Computed values

When the Sn$_{Se}$ defect in cubic ordered Mg$_{0.125}$Zn$_{0.875}$Se (F$\bar{4}$3m, #216) (ordered alloy, 16e site, 4 Zn neighbours at a mean 2.47 Å) is calculated with DD-RSH-CAM, the minimum Sn–Se interatomic distance in charge state +4 is 2.74 Å, the Sn displacement from the ideal lattice site, charge state +4 is 1.74 Å, the minimum Sn–Zn interatomic distance in charge state +1 is 2.79 Å, the Sn displacement from the ideal lattice site, charge state +1 is 0.01 Å, the minimum Sn–Zn interatomic distance in charge state 0 is 2.56 Å and the Sn displacement from the ideal lattice site, charge state 0 is 0.09 Å.